Simulation summary

* tetragonal Ca2 O6 Ru1 Zn1 [I4/m]: optB86b-vdW net moment 0.2 μB/atom